Computed values

formula & symmetry & case & theory & energy difference ΔE with respect to the unstrained lattice [meV atom⁻¹] & uniaxial tensile stress (negative in compression) [GPa] \\
\hline
Cd2ZnTe3 & Imm2 & -0.75% uniaxial strain along [001] & GGA-PBEsol & 0.164 & -0.217 \\